DFT results

a-InGaZnO4 at a low density of 5.24 g/cm³, O atom (of a hydroxyl; neighbours Ga at 1.96 Å (which has 5 O), Zn at 1.98 Å (4 O); H at 0.968 Å; 0.97 Å from the defect) at interstitial H (charge -1; as a hydroxyl; nearest metals Ga at 2.4 Å, Zn at 2.5 Å, Ga at 3.1 Å, Ga at 3.6 Å and Zn at 3.6 Å) by HSE06 on r2SCAN geometries (remark: such values missed their lab check; a learned potential made the glass; it may ionize in a larger cell; metals trap two of the electrons, and in HSE06 such forms are almost never as stable as charge +1; includes a lasting rearrangement of the glass; the sign means little, as η is near 1) -> ¹⁷O quadrupole coupling C_Q (eQV_zz/h) -6.45 MHz, electric-field-gradient (EFG) asymmetry η 0.99